First-principles data

We ran r2SCAN meta-GGA on Sc2InS in R-3m, rhombohedral and found that its r2SCAN resistivity of a square wire of width 8 nm at 300 K, including any spin-orbit correction is 40.7 μΩ-cm, its Drude relaxation time at 300 K (r2SCAN, with any spin-orbit correction) is 12.2 fs, its r2SCAN Ziman electron-phonon resistivity at 77 K, SOC-corrected where applicable is 4.70 μΩ-cm, its intraband plasma energy at the r2SCAN level is 3.77 eV, its phonon-limited TCR at 300 K (r2SCAN, including any SOC correction) is 0.366 % per K and its maximum-to-minimum directional resistivity ratio from r2SCAN with any spin-orbit coupling correction is 1.52.